Simulation summary

formula	space group	system	method	remark	result
hexagonal ordered PdCuIn0.5Ga0.5	P-6m2	constrained to the Ni2Cu2InGa lattice	DFT (LDA)	-	N(E_F) 0.318 states/eV per atom
cubic ordered Sn0.375Ge0.625	P-43m	constrained to the Sn3Si5 lattice	DFT-PBE	-	N(E_F) 0.029 states/eV per atom
rock-salt ZrC	-	-	DFT-PBEsol	-	N(E_F) 0.151 states/eV per atom; mean Fermi velocity ⟨v_F⟩ 5.473 10⁵ m/s
IrPd3	P-6m2	at 2 GPa	DFT-PBE	-	N(E_F) 1.755 states/eV per atom
NbSiCSn	P3m1	-	DFT-r2SCAN	-	N(E_F) 0.963 states/eV per atom
tetragonal YInN2	P4/mmm	-	DFT (LDA)	-	N(E_F) 0.026 states/eV per atom; isotropic shear modulus μ (Hill approximation) 111.6 GPa; E_Hill 275.6 GPa; C11 331.8 GPa; C12 87.13 GPa; C13 100.2 GPa
cubic SrZrFe4	F-43m	at p = 12 GPa	DFT-r2SCAN	-	N(E_F) 0.953 states/eV per atom; spin polarization P close to the Fermi level -66.51 %; largest atomic spin magnetic moment 2.370 Bohr magnetons
TiGe2	Cmcm	-	DFT-r2SCAN	doubtful	N(E_F) 0.255 states/eV per atom
tetragonal CrReO6	P4/mmm	-	DFT-PBE	-	N(E_F) 0.316 states/eV per atom
Gd2Au2GaP	P-6m2	-	vdW-DF-cx+U	-	N(E_F) 0.538 states/eV per atom; spin polarization P close to the Fermi level 44.68 %; largest atomic spin magnetic moment 6.932 Bohr magnetons
tetragonal MnCoNi6	P4/mmm	+1.6% (001) biaxial strain	optB88-vdW	-	N(E_F) 1.240 states/eV per atom; spin polarization P close to the Fermi level -61.67 %; largest atomic spin magnetic moment 3.275 Bohr magnetons
orthorhombic TiSiS2	Pmm2	uniaxial strain ∥ [100]: +1.5%	DFT (LDA)	-	N(E_F) 0.199 states/eV per atom; mean Fermi velocity ⟨v_F⟩ 4.264 10⁵ m/s; σ_uniaxial (tensile > 0) 1.767 GPa
tetragonal AuAgZn2	P4/mmm	-	optB88-vdW	-	N(E_F) 0.234 states/eV per atom; mean Fermi velocity ⟨v_F⟩ 14.24 10⁵ m/s
Sr2HfNbO6	P4/mmm	-	DFT-PBEsol	-	N(E_F) 0.228 states/eV per atom; isotropic shear modulus μ (Hill approximation) 91.49 GPa; E_Hill 234.6 GPa; C11 378.2 GPa; C12 79.04 GPa; C13 84.76 GPa
tetragonal Mn6AuGaC2	P4/mmm	-	DFT-PBE	-	N(E_F) 0.623 states/eV per atom; spin polarization P close to the Fermi level -55.13 %; largest atomic spin magnetic moment 2.647 Bohr magnetons
WSO6	P4/mmm	-	DFT-PBE	-	N(E_F) 0.633 states/eV per atom; isotropic shear modulus μ (Hill approximation) 119.0 GPa; E_Hill 286.0 GPa; C11 466.9 GPa; C12 24.82 GPa; C13 6.29 GPa